DFT results

Within DFT (r2SCAN), a Zn atom (bonded to 4 O; 3.27 Å from the defect) at an O vacancy holding one H (charge -1; as H on metal; the missing O was bonded to 1 In and 2 Zn; nearest metals Zn at 1.2 Å, In at 1.9 Å, Zn at 2.1 Å, Ga at 3.1 Å and Zn at 3.7 Å) in low-density amorphous InGaZnO4 (5.53 g/cm³) (remark: such values missed their lab check; a learned potential made the glass; metals trap two of the electrons, and in HSE06 such forms are almost never as stable as charge +1; includes a lasting rearrangement of the glass) is found to have a ⁶⁷Zn NMR quadrupolar coupling parameter C_Q of 32.0 MHz and a quadrupolar asymmetry of 0.10.

Within RPBE//rev-vdW-DF2, the reaction Al(Me-amd)(CH3)2* → Al(CH3)2* + Me-amd* on Al-terminated θ-CuAl2(001) (Me-amd: N,N'-dimethylacetamidinate) is found to have a reaction barrier measured from the adsorbed reactant of 0.13 eV and a TS energy vs. gas-phase reactant of 0.13 eV.